Relaxed structures from a DFT study of V on Ru's site at the basal ⟨a⟩ edge dislocation in Ru (P63/mmc)

They can include metastable forms and reference structures, such as a clean host or a free molecule. Learned potentials proposed many of the starting structures, and made any amorphous part.

The defect in the perfect supercell (Ru255V), relaxed in PBEsol with the first 18 atoms held:
256
Lattice="21.528 0 0 10.764 16.9908 0 0 0 9.3219" pbc="T T T"
Ru 9.419 6.372 0.775
Ru 12.11 6.372 0.775
Ru 20.183 10.619 0.775
Ru 22.874 10.619 0.775
Ru 10.764 0 1.555
Ru 10.764 4.248 1.555
Ru 21.528 12.743 1.555
Ru 10.764 2.124 3.106
Ru 21.528 14.867 3.106
Ru 9.419 6.372 5.436
Ru 12.11 6.372 5.436
Ru 20.183 10.619 5.436
Ru 22.874 10.619 5.436
Ru 10.764 0 6.216
Ru 10.764 4.248 6.216
Ru 21.528 12.743 6.216
Ru 10.764 2.124 7.767
Ru 21.528 14.867 7.767
Ru 4.035 2.123 0.774
Ru 6.728 2.124 0.774
Ru 9.417 2.124 0.775
Ru 12.11 2.124 0.776
Ru 14.8 2.124 0.775
Ru 17.492 2.123 0.774
Ru 20.19 2.118 0.781
Ru 22.866 2.118 0.78
Ru 4.038 6.372 0.775
Ru 6.728 6.372 0.775
Ru 14.801 6.372 0.775
Ru 17.491 6.372 0.775
Ru 20.183 6.37 0.776
Ru 22.873 6.37 0.776
Ru 6.727 10.619 0.775
Ru 9.419 10.622 0.775
Ru 12.109 10.621 0.776
Ru 14.802 10.619 0.775
Ru 17.492 10.619 0.775
Ru 25.564 10.619 0.775
Ru 9.426 14.874 0.78
Ru 12.102 14.874 0.78
Ru 14.8 14.868 0.774
Ru 17.492 14.867 0.775
Ru 20.181 14.867 0.776
Ru 22.874 14.867 0.775
Ru 25.564 14.867 0.775
Ru 28.256 14.868 0.774
V -0.001 -0.001 1.556
Ru 2.687 -0.001 1.561
Ru 5.384 0 1.554
Ru 8.071 0 1.555
Ru 13.458 0 1.554
Ru 16.145 0 1.555
Ru 18.842 0 1.561
Ru 2.692 4.25 1.558
Ru 5.383 4.248 1.556
Ru 8.074 4.247 1.555
Ru 13.456 4.247 1.555
Ru 16.146 4.248 1.555
Ru 21.528 4.233 1.555
Ru 18.837 4.25 1.558
Ru 5.383 8.495 1.556
Ru 8.074 8.496 1.556
Ru 10.764 8.501 1.555
Ru 13.456 8.496 1.555
Ru 16.147 8.495 1.555
Ru 18.838 8.495 1.555
Ru 21.529 8.49 1.555
Ru 24.22 8.495 1.556
Ru 8.073 12.74 1.558
Ru 13.456 12.74 1.557
Ru 16.147 12.743 1.555
Ru 18.837 12.744 1.555
Ru 24.219 12.744 1.555
Ru 26.91 12.743 1.556
Ru 10.764 12.758 1.554
Ru 2.688 2.12 3.103
Ru 5.381 2.123 3.106
Ru 8.072 2.125 3.106
Ru 13.455 2.125 3.106
Ru 16.147 2.123 3.106
Ru 18.84 2.12 3.104
Ru 21.528 2.116 3.096
Ru 5.383 6.372 3.106
Ru 8.073 6.372 3.105
Ru 10.764 6.372 3.104
Ru 13.455 6.372 3.106
Ru 16.145 6.371 3.106
Ru 18.838 6.369 3.105
Ru 21.529 6.37 3.105
Ru 24.218 6.369 3.105
Ru 8.074 10.622 3.105
Ru 10.764 10.622 3.105
Ru 13.454 10.622 3.105
Ru 16.146 10.62 3.106
Ru 18.837 10.619 3.106
Ru 21.528 10.619 3.104
Ru 24.219 10.619 3.105
Ru 26.91 10.62 3.106
Ru 10.764 14.874 3.097
Ru 13.451 14.871 3.104
Ru 16.145 14.868 3.106
Ru 18.836 14.866 3.106
Ru 24.219 14.866 3.106
Ru 26.911 14.867 3.106
Ru 29.604 14.871 3.104
Ru 1.35 0.001 3.877
Ru 4.035 0 3.888
Ru 6.728 -0.001 3.886
Ru 9.419 0 3.886
Ru 12.11 0 3.886
Ru 14.801 0 3.886
Ru 17.494 0 3.888
Ru 20.179 0 3.877
Ru 4.037 4.246 3.885
Ru 6.727 4.247 3.885
Ru 9.419 4.248 3.886
Ru 12.11 4.247 3.886
Ru 14.801 4.247 3.886
Ru 17.492 4.247 3.886
Ru 20.181 4.25 3.884
Ru 22.877 4.25 3.885
Ru 6.729 8.496 3.886
Ru 9.419 8.495 3.885
Ru 12.111 8.496 3.885
Ru 14.801 8.496 3.886
Ru 17.493 8.495 3.886
Ru 20.183 8.495 3.886
Ru 22.875 8.495 3.885
Ru 25.565 8.495 3.886
Ru 9.416 12.741 3.884
Ru 12.112 12.74 3.884
Ru 14.8 12.744 3.886
Ru 17.492 12.743 3.885
Ru 20.183 12.743 3.886
Ru 22.874 12.743 3.886
Ru 25.565 12.743 3.886
Ru 28.256 12.745 3.886
Ru 1.345 2.123 5.435
Ru 4.036 2.124 5.436
Ru 6.728 2.124 5.436
Ru 9.418 2.124 5.436
Ru 12.109 2.124 5.436
Ru 14.8 2.124 5.436
Ru 17.491 2.124 5.436
Ru 20.183 2.123 5.435
Ru 4.037 6.372 5.436
Ru 6.728 6.372 5.435
Ru 14.801 6.372 5.435
Ru 17.491 6.371 5.436
Ru 20.182 6.372 5.437
Ru 22.874 6.372 5.437
Ru 6.727 10.62 5.436
Ru 9.418 10.619 5.436
Ru 12.11 10.619 5.437
Ru 14.801 10.619 5.436
Ru 17.492 10.619 5.435
Ru 25.565 10.619 5.436
Ru 9.419 14.867 5.435
Ru 12.109 14.868 5.435
Ru 14.801 14.867 5.436
Ru 17.492 14.867 5.436
Ru 20.182 14.867 5.436
Ru 22.873 14.867 5.436
Ru 25.564 14.867 5.436
Ru 28.255 14.867 5.436
Ru 0 0 6.216
Ru 2.691 0 6.217
Ru 5.385 0 6.217
Ru 8.074 0 6.216
Ru 13.455 0 6.216
Ru 16.145 0 6.216
Ru 18.837 0 6.217
Ru 2.692 4.248 6.216
Ru 5.382 4.247 6.216
Ru 8.074 4.248 6.216
Ru 13.455 4.248 6.216
Ru 16.147 4.248 6.217
Ru 18.837 4.247 6.216
Ru 21.529 4.247 6.215
Ru 5.383 8.495 6.217
Ru 8.074 8.496 6.216
Ru 10.765 8.496 6.216
Ru 13.456 8.496 6.216
Ru 16.147 8.495 6.216
Ru 18.838 8.495 6.216
Ru 21.529 8.495 6.216
Ru 24.22 8.494 6.216
Ru 8.073 12.743 6.216
Ru 10.765 12.744 6.215
Ru 13.456 12.743 6.216
Ru 16.146 12.743 6.216
Ru 18.838 12.742 6.217
Ru 24.219 12.743 6.216
Ru 26.911 12.743 6.217
Ru 2.69 2.124 7.767
Ru 5.38 2.124 7.766
Ru 8.072 2.124 7.766
Ru 13.455 2.124 7.766
Ru 16.147 2.125 7.767
Ru 18.837 2.124 7.768
Ru 21.528 2.12 7.768
Ru 5.382 6.372 7.766
Ru 8.073 6.372 7.766
Ru 10.764 6.372 7.766
Ru 13.455 6.372 7.766
Ru 16.146 6.372 7.766
Ru 18.836 6.373 7.766
Ru 21.528 6.369 7.767
Ru 24.22 6.372 7.766
Ru 8.072 10.618 7.765
Ru 10.764 10.622 7.767
Ru 13.455 10.619 7.766
Ru 16.146 10.62 7.766
Ru 18.837 10.619 7.767
Ru 21.528 10.619 7.767
Ru 24.219 10.619 7.766
Ru 26.91 10.619 7.766
Ru 10.764 14.871 7.768
Ru 13.454 14.867 7.768
Ru 16.144 14.866 7.767
Ru 18.837 14.867 7.766
Ru 24.219 14.867 7.766
Ru 26.912 14.867 7.767
Ru 29.601 14.867 7.768
Ru 1.337 0 8.548
Ru 4.034 0 8.544
Ru 6.727 0 8.546
Ru 9.418 0 8.546
Ru 12.11 0 8.547
Ru 14.802 0 8.546
Ru 17.495 0 8.544
Ru 20.191 0 8.548
Ru 4.036 4.248 8.547
Ru 6.727 4.248 8.547
Ru 9.419 4.248 8.547
Ru 12.11 4.248 8.547
Ru 14.802 4.248 8.547
Ru 17.493 4.248 8.547
Ru 22.871 4.25 8.544
Ru 20.186 4.25 8.545
Ru 6.728 8.495 8.547
Ru 9.42 8.496 8.546
Ru 12.11 8.496 8.546
Ru 14.801 8.495 8.547
Ru 17.492 8.495 8.547
Ru 20.184 8.495 8.546
Ru 22.874 8.495 8.547
Ru 25.565 8.496 8.547
Ru 9.421 12.74 8.544
Ru 12.107 12.741 8.544
Ru 14.8 12.743 8.547
Ru 17.491 12.743 8.547
Ru 20.183 12.743 8.547
Ru 22.874 12.743 8.547
Ru 25.566 12.743 8.547
Ru 28.257 12.743 8.547
